1. double perovskite Cs2AgAsCl6 (Fm-3m): LAK harmonic average of the effective mass of holes over crystal directions 0.447 m0
2. beta-SiBr4, +1.5% (100) biaxial strain, out-of-plane dimension fixed: r²SCAN+D4 computed direct band gap 4.743 eV
3. TiVO3 (R3c): r2SCAN (remark: not the ground state) computed energy band gap 0.0 eV
4. CsGeBr3 (Pm-3m), at the lattice parameters of CsSnBr3: r2SCAN harmonic average of the effective mass of holes over crystal directions 0.146 m0
5. hcp Ir: PBE (remark: without LO-TO splitting) ω_max(Γ) 194 cm⁻¹
6. ThCr2Si2-type BaCo2As2, AFM, alternating (100) planes: PBE volume per atom 20 Å³ per atom
7. cubic BaZrO3 (Pm-3m), -2.4% uniaxial strain along [111]: PBEsol frequency of the lowest Γ-point optical mode (negative values denote imaginary frequencies) 97.31 cm⁻¹
8. InGaSSe, sheet: r2SCAN VBM depth below vacuum 6.2 eV